Calculated properties

reaction SiH₃F* → SiH₂F* + H* on Si-terminated ZrSi₂(021) (axes c < a < b) by rev-vdW-DF2 (remark: not checked against measurements) => reaction energy with each species adsorbed separately -1.14 eV
NH₂N* dissociation to NH₂* + N* at the (111) surface of platinum by RPBE//rev-vdW-DF2 (remark: not checked against measurements) => reaction energy with each species adsorbed separately -0.38 eV
H/Ge(001)-(2×1), H-covered everywhere but the reaction site, reaction PH2* + H* → PH* + H2(g) (elimination from an adsorbed fragment; the group's H leaves with the other site's H) at the two atoms of one dimer (Ge-PH2 and Ge-H), 2.56 nm² supercell by r²SCAN+rVV10 (remark: not checked against measurements; the path's product lies well above the lowest) => ΔE_rxn (separated products) 2.02 eV, E_rxn, adsorbed final state, no desorption 1.99 eV, product desorption energy 0.03 eV
the reaction CH3C(CH)N* → CH3CN* + CH* on Ni/Si-terminated NiSi(010) (axes b < a < c) by rev-vdW-DF2 (remark: not checked against measurements) => reaction energy with each species adsorbed separately 0.09 eV
the reaction SiI3* → SiI2* + I* on Si-terminated HfSi(210) (axes b < c < a) by r²SCAN+rVV10//rev-vdW-DF2 (remark: not checked against measurements; an adsorbate has partly split) => reaction energy with each species adsorbed separately -0.51 eV
Si(100)-2×1 with the dangling bond of every dimer atom saturated by one H, etch step (*Si)2(*SiH)Si• + Br2(g) → (*Si)2(*SiH)SiBr + Br(g) (the dangling bond taking Br from Br2), cell area 1.18 nm² by HSE06-D3(BJ)//r²SCAN+rVV10 with a CCSD(T) cluster correction (remark: not checked against measurements; without the halogen atom's spin-orbit coupling) => overall reaction energy (isolated reactants to isolated products) -1.65 eV
the reaction SiH4* → SiH3* + H* on Co/Si-terminated CoSi(100) precovered with 2.6 acac per nm², 1.56 nm² cell, acac: acetylacetonate by RPBE//rev-vdW-DF2 (remark: not checked against measurements) => reaction energy with each species adsorbed separately 0.51 eV
amorphous SiC:H dielectric whose H atomic fraction is 42% (represented by Si₄₀C₄₄H₆₀), reaction Si-C + HBr → Si-Br + H-C of one molecule with one Si-C bond, at a representative 1.92 Å Si–C bond, with the attacked Si coordinated by 4 C, and the leaving C by 2 H and 2 Si at 103°, 109° and 120° to that bond by PBE0-D3(BJ) on r²SCAN+rVV10 geometries (remark: the same calculation in r2SCAN+rVV10 missed its lab check on reaction energies; the glass is a bond-switching model) => ΔE_rxn (vs. free molecule + empty glass, negative = favourable) 1.88 eV
reaction AlH(CH₃O)* → AlH* + CH₃O* on Al-terminated D0₂₃-ZrAl₃(110) by optB88-vdW//rev-vdW-DF2 (remark: this method puts whole depositions too far uphill) => reaction energy with each species adsorbed separately 0.19 eV
dissociation of adsorbed SiH₃Cl into adsorbed SiH₂Cl and H on the Br-covered, Si-terminated TaSi₂(101̄2) surface (7.9 Br nm⁻²), supercell area of 1.53 nm² by rev-vdW-DF2 (remark: not checked against measurements; the surface itself rearranges; an adsorbed state may be short-lived; the layer rearranges into a higher form than its reference, and a lower one may exist; the layer has a lower arrangement that the search missed; may include a further rebuilding of the surface) => reaction energy with each species adsorbed separately 0.21 eV
(NH₂ + H)/AlN(101̄0) (1 NH₂ per top Al site, 1 H per top N site), etch step *NH + HI(g) → I (held as an anion, near the surface but with no covalent bond to it) + *NH-H (HI splitting its H-I bond), cell area 0.93 nm² by rev-vdW-DF2//r²SCAN+rVV10 (remark: not checked against measurements; other bonds change too) => relative energy of the product (separated reactants = 0) -1.57 eV
elementary step Al(CH₃)₂Cl* → Al(CH₃)₂* + Cl* on NiAl(110) (Al/Ni termination, CH₃ precoverage 7.5 nm⁻²), supercell area of 0.94 nm² by optB88-vdW//rev-vdW-DF2 (remark: this method puts whole depositions too far uphill; an adsorbed state may be short-lived; the layer rearranges into a higher form than its reference, and a lower one may exist; the layer has a lower arrangement that the search missed) => reaction energy with each species adsorbed separately 0.05 eV